1. SnGeO4 (space group Cmmm), +1.5% uniaxial strain along [100]: LDA energy relative to the unstrained cell 2.695 meV/atom, uniaxial stress, positive in tension 5.410 GPa